r²SCAN-D4//ωB97X-D3(BJ) predicts that the reaction IrH(PF$_{3}$)$_{3}$(g) + e⁻ → Ir(PF$_{3}$)$_{3}$(g) + H⁻(g) (remark: not checked against measurements) has a reaction threshold energy from thermochemistry at 0 K of 2.73 eV. ωB97M-V//ωB97X-D3(BJ) predicts that the gas-phase dissociative ionization e⁻ + P(O)H → PO⁺ + H + 2 e⁻ (remark: not checked against measurements) has a reaction threshold energy from thermochemistry at 0 K of 11.11 eV.